Within PBE+U, VCrO2F2 in C2/c, No. 15 is found to have an atomic volume of 14.5 Å3/atom.